First-principles data

Ni2Si (Pnma), C trapped at a vacancy of Si, C next to 6 Ni by r2SCAN meta-GGA → shortest C-Ni distance 1.93 Å, distance of C from the nearest ideal Si site (a vacated one) 0.34 Å
interstitial C at the asymmetric 52.2° grain boundary (3 -4 0)/(2 -11 10) (Σ75) in CsCl-type NiAl, site ranked 2 of 108 from the most stable by a learned potential, 0.81 solute atoms per nm² by r2SCAN meta-GGA (remark: may depend on the cell's size) → shortest C-Ni distance 1.96 Å, Voronoi volume of the C solute 8.7 Å³
Ni3Si (Pm-3m), interstitial C, most stable site, C next to 6 Ni by r2SCAN meta-GGA → shortest C-Ni distance 1.80 Å, distance of C from the nearest ideal Ni site 1.73 Å
Ni (Fm-3m), C hopping between interstitial positions, ferromagnetic, at the highest saddle for diffusion in three dimensions, C next to 4 Ni by RPBE → shortest C-Ni distance 1.75 Å, distance of C from the nearest ideal Ni site 1.54 Å, length of C's hop 2.51 Å